{"formula": "a-SiO₂ with an OH site density of 4.1 sites/nm²", "case": "reaction O-[C3H9Si]* + MoOF4 → O-MoOF3* + [C3H9Si]F at a full inhibitor layer of (dimethylamino)trimethylsilane (bound by SiMe3(NMe2) + H* → SiC3H9* + C2H7N; 2.8 per nm²), less one molecule per cell,, 1.45 nm² cell, gas at 10 Pa", "xc": "transition-state theory on HSE06-D3(BJ)//r2SCAN+rVV10", "remark": "not checked against measurements; one patch of a glass that a learned potential made; the slab has a lower form; with estimated vibrations", "log10 of the forward rate constant from the adsorbed state (s⁻¹) at 400 °C": -0.8}
{"formula": "a-HfO₂ with an OH site density of 6.7 sites/nm²", "case": "reaction [C6H6N]* + Ru(tmm)(CO)3 → [C6H6N]Ru(tmm)(CO)2* + CO (Ru(tmm)(CO)3 = tricarbonyl(trimethylenemethane)ruthenium) at a full inhibitor layer of aniline (bound by aniline + OH* → C6H6N* + H2O; 4.2 per nm²), less one molecule per cell,, 1.19 nm² cell, gas at 10 Pa", "xc": "transition-state theory on rev-vdW-DF2//r2SCAN+rVV10", "remark": "not checked against measurements; from a constrained structure, not a true saddle; one patch of a glass that a learned potential made; with estimated vibrations", "log10 of the forward rate constant from the adsorbed state (s⁻¹) at 250 °C": -9.5}
{"formula": "amorphous Si3N4 with 4.3 NH2 and 4.3 NH per nm²", "case": "reaction RuCpEt(CO)2 → Ru(C5H5)Et(CO)* + CO (RuCpEt(CO)2 = dicarbonyl(cyclopentadienyl)(ethyl)ruthenium) at a full inhibitor layer of acetic acid (bound by AcOH + NH2* → C2H3O2* + NH3; 4.3 per nm²), less one molecule per cell,, 1.16 nm² cell, gas at 10 Pa", "xc": "transition-state theory on ωB97M-V//r2SCAN+rVV10", "remark": "not checked against measurements; an unconfirmed saddle; its edge-sharing tetrahedra may be unusually reactive; one patch of a glass that a learned potential made; the slab has a lower form; with estimated vibrations", "log10 of the forward rate constant from the adsorbed state (s⁻¹) at 250 °C": -6.2}